Within TASK, substitutional nitrogen (N_O) near the interface in an amorphous Al₂O₃-on-InGaZnO₄ stack, both layers amorphous (d = 2.7 Å from interface 2 into a-InGaZnO₄, first shell 1 Ga / 2 In / 1 Zn) (remark: one site in one model; shallow levels aren't counted; the defect moves or rebonds away from this site; includes a wider rearrangement of the stack; a more oxidized form may be more stable) is found to have a stable charge with the Fermi level at the VBM of amorphous InGaZnO4 of 5 e and a stable charge with the Fermi level at the CBM of amorphous InGaZnO4 of -1 e.